First-principles data

We ran HSE06 hybrid DFT on P adatom on free-standing monolayer 2H-MoTe2 (remark: such sites, shapes and spins missed their lab check) and found that its Bader charge of the P atom (charge +1) is 0.06 e, its net spin moment (charge 0) is 1 μB, its distance from the P atom to its nearest neighbour, Te (charge 0) is 2.37 Å, its height of the P atom above the sheet's outer atomic plane (charge 0) is 2.24 Å, its Bader charge of the P atom (charge 0) is -0.24 e and its net spin moment (charge -1) is 0.0 μB.
We ran r2SCAN meta-GGA on a P interstitial in ZnInGaO4 (indium gallium zinc oxide) (R3m) (remark: this charge state isn't settled) and found that its Bader charge of the P atom (defect charge +5) is 3.87 e and its Bader charge of the P atom (defect charge +3) is 2.72 e.